gaseous HiPr-amd, name: N,N'-diisopropylacetamidine / ωB97X-D3(BJ) / net charge on the NH group from Hirshfeld population analysis: -0.02 e